First-principles data

[PBEsol ΔSCF on r²SCAN geometries] cubic gallium arsenide, gold interstitial defect (Au_i), charge +1, atom: As with 4 Ga at 2.45 to 2.67 Å and 1 Au at 2.55 Å, 2.5 Å from the defect (remark: such values missed their lab check; one k-point can split like atoms by about 0.3 eV): As 3d binding energy shift with respect to the pristine bulk = 0.25 eV
[PBEsol ΔSCF on r²SCAN geometries] zinc-blende aluminum arsenide, vacancy-tellurium pair (Va_Al–Te_As), charge -2, atom: As with 3 Al at 2.40 to 2.41 Å, 2.3 Å from the defect (remark: such values missed their lab check; one k-point can split like atoms by about 0.3 eV): As 3d binding energy shift with respect to the pristine bulk = -1.35 eV
[r²SCAN ΔSCF on HSE06 geometries] Al2O3 on As-terminated In0.5Ga0.5As(001), As atom (bonded to 1 Ga at 2.45 Å, 1 Al at 2.66 Å and 1 In at 2.67 Å; 1.6 Å from the defect's centre; 0.7 Å into the In0.5Ga0.5As from the interface) at an As dangling bond (backed by one Al, one Ga and one In) with added F (charge -1; spin moment 1 μB; 0.3 Å into the In0.5Ga0.5As from the interface) in a stack (remark: atoms' shifts narrowly missed their lab check; one small model of the interface; the alloy is an ordered stand-in; the mean of any spin-split line; the passivant doesn't stay bonded at the defect; the defect has rebonded away from its first site): As 3d binding energy minus its average over interior sites of the In0.5Ga0.5As without the defect = -0.72 eV